Calculated properties

Ca2YSbO6 (space group R-3) was studied in r2SCAN, where its principal component of the electric field gradient at the calcium site equals 4.01 ×10²¹ V/m², its (V_xx − V_yy)/V_zz at the Ca site equals 0.00, its size of the Ca NMR quadrupolar coupling C_Q equals 3.95 MHz, its highest NQR transition frequency for Ca equals 0.847 MHz, its principal component of the electric field gradient at the yttrium site equals 5.71 ×10²¹ V/m² and its (V_xx − V_yy)/V_zz at the Y site equals 0.00.
Within r2SCAN+rVV10, Ba4PbAt4 (space group C2/m) is found to have a principal component of the electric field gradient at the lead site of 7.27 ×10²¹ V/m² and a (V_xx − V_yy)/V_zz at the Pb site of 0.13.
Sr3Ag2Sn4 (space group C2/m) was studied in r2SCAN, where its principal component of the electric field gradient at the silver site equals 10.4 ×10²¹ V/m² and its (V_xx − V_yy)/V_zz at the Ag site equals 0.01.
Within r2SCAN, CoNi3Si8 (space group Pm-3m) is found to have a principal component of the electric field gradient at the cobalt site of 0.00 ×10²¹ V/m², a principal component of the electric field gradient at the nickel site of 0.02 ×10²¹ V/m², a principal component of the electric field gradient at the silicon site of -1.11 ×10²¹ V/m² and a (V_xx − V_yy)/V_zz at the Si site of 0.00.